Computed values

| formula | system | theory | remark | result |
|---|---|---|---|---|
| low-density a-InGaZnO4 model with ρ = 4.75 g·cm⁻³ | O atom (bonded to 4 Zn; 2.76 Å from the defect) at an O vacancy holding two H (charge +2; as one H on metal and a hydroxyl; the missing O was bonded to 2 In and 1 Zn; nearest metals In at 2.0 Å, Zn at 2.5 Å, Zn at 2.8 Å, Zn at 3.7 Å and Ga at 4.0 Å) | HSE06 on r2SCAN geometries | such values missed their lab check; a learned potential made the glass; includes a lasting rearrangement of the glass | NQCC C_Q for ¹⁷O 2.35 MHz |
| Hf(NEtMe)4 adsorbed on bare Cu2O(111) | coverage 0.81 per nm², intact | HSE06-D3//r2SCAN+rVV10 | not checked against measurements | adsorption energy, negative when adsorption is favourable -4.11 eV |